Calculated properties

- Mo₂Pt (No. 12): r2SCAN meta-GGA ΔEf -0.14 eV per atom
- Zr₃Sn₄Sb₂ (No. 5): r2SCAN meta-GGA atomic volume 22.8 Å³ per atom
- C15H13FN2S (P-1): HSE06 hybrid DFT computed Eg^dir 3.60 eV, computed Eg^SOC 3.60 eV
- FeRh₄Zn₂Sn (No. 123): r2SCAN meta-GGA Fe 3d projected DOS at the Fermi level (states/eV per Fe atom) 0.31, Rh 4d projected DOS at the Fermi level (states/eV per Rh atom) 0.19, Zn 3d projected DOS at the Fermi level (states/eV per Zn atom) 0.007, Sn 5s projected DOS at the Fermi level (states/eV per Sn atom) 0.025, Sn 5p projected DOS at the Fermi level (states/eV per Sn atom) 0.11
- Ti7WN8 (Fm-3m): r2SCAN meta-GGA interband imaginary permittivity ε″ at 3 eV 2.2, interband imaginary permittivity ε″ at 5 eV 5.3
- C₁₁H₈Cl₂N₂OS (No. 2): HSE06 hybrid DFT computed Eg^dir 4.47 eV, computed Eg^SOC 4.47 eV
- NaAuUS₃ (No. 63): HSE06 hybrid DFT computed Eg 2.42 eV
- NaLiPaS₃ (No. 11): r2SCAN meta-GGA DOS effective mass md* of the conduction band 9.4 m_e, conduction band effective density of states Nc at room temperature 7.2e+20 per cm³, separation between the lowest conduction band and the next one of the same spin 0.05 eV, hole DOS mass mdh 23 m_e, effective density of states in the valence band at room temperature 2.8e+21 per cm³, valence-band separation Ev1 − Ev2 within the VBM spin channel 0.06 eV
- SrRhZnSi₂ (No. 119): r2SCAN meta-GGA (remark: metallic, and in good metals electrons carry most of the heat) ratio of bulk modulus to shear modulus 1.87, longitudinal speed of sound 5.38 km s⁻¹, shear wave velocity 3.00 km s⁻¹, Debye-averaged speed of sound 3.34 km s⁻¹, Debye temperature 380 K, lower limit of lattice thermal conductivity 0.92 W/(m·K)
- Fe3NiSi (P213): r2SCAN meta-GGA average atomic basin volume of iron from Bader analysis 11.2 Å3, average atomic basin volume of nickel from Bader analysis 11.9 Å3, average atomic basin volume of silicon from Bader analysis 12.2 Å3
- La₃CuAl₃Ge₂ (No. 189): r2SCAN meta-GGA (remark: metallic, and in good metals electrons carry most of the heat) electronic contribution to the thermal conductivity at room temperature (Wiedemann–Franz law) 6.2 W/(m·K), ratio of bulk modulus to shear modulus 2.61, longitudinal speed of sound 4.33 km s⁻¹, shear wave velocity 2.18 km s⁻¹, Debye-averaged speed of sound 2.45 km s⁻¹, Debye temperature 258 K, lower limit of lattice thermal conductivity 0.60 W/(m·K)
- La₃Co₄Si₄ (No. 217): r2SCAN meta-GGA abs(CQ) for Co 13.3 MHz, highest nuclear quadrupole resonance frequency of cobalt 2.84 MHz, EFG Vzz (Si) -2.82 ×10²¹ V/m², ηQ(Si) 0.00
- Al2P2Se6 (R3): r2SCAN+rVV10 hole effective mass in the ab plane 0.45 m_e, hole effective mass along the c axis 7.1 m_e
- TiVWCr (No. 216): r2SCAN meta-GGA ΔEf 0.06 eV per atom
- LuAuGe (P63mc): r2SCAN meta-GGA DOS at EF 0.11 per eV per atom
- Zr₅SnGe₂ (No. 140): r2SCAN meta-GGA Zr 4d projected DOS at the Fermi level (states/eV per Zr atom) 1.21, Sn 5s projected DOS at the Fermi level (states/eV per Sn atom) 0.014, Sn 5p projected DOS at the Fermi level (states/eV per Sn atom) 0.12, Ge 4s projected DOS at the Fermi level (states/eV per Ge atom) 0.016, Ge 4p projected DOS at the Fermi level (states/eV per Ge atom) 0.18
- Y₂Fe₅Al₅ (No. 47): r2SCAN meta-GGA ΔEf -0.27 eV per atom
- Cs₂K₂IrO₄ (No. 12): r2SCAN meta-GGA total magnetic moment per atom 0.00 μB per atom
- Ba12Au6Sn (Im-3): r2SCAN meta-GGA total magnetic moment per atom 0.02 μB per atom
- CeW₂Si₂C (No. 123): r2SCAN meta-GGA ΔEf -0.45 eV per atom
- Zr₃Ru₃Ge₂Si (No. 189): r2SCAN meta-GGA atomic volume 16.2 Å³ per atom
- MoO2(OH)2·H2O (Pc): r2SCAN+rVV10 shifted to the HSE06 gap refractive index in the long-wavelength limit 1.93, electronic dielectric constant 3.73, 589 nm refractive index 1.99, long-wavelength birefringence 0.083, birefringence at a wavelength of 589 nm 0.093, Abbe's number 22 [experiment: MoO3(H2O)2 (sidwillite, P21/c): refractive index 1.7 (at 589 nm, least principal value)]
- NaYMgWO₆ (No. 4): r2SCAN meta-GGA cohesion energy calculated with SO coupling 6.07 eV per atom
- Mg₅IrPd₄ (No. 123): r2SCAN meta-GGA bulk modulus B0 114 GPa